ordered Ge$_{0.1875}$Si$_{0.8125}$ [P1, #1], N$_\text{Ge}$ center, 1a position (0, 0, 0), optimal growth conditions for forming this defect | r²SCAN with HSE06 band edges | charge-state +1 formation energy (E$_{F}$ at the VB maximum) 3.37 eV | charge-state 0 formation energy (E$_{F}$ at the VB maximum) 3.45 eV | charge-state -1 formation energy (E$_{F}$ at the VB maximum) 4.29 eV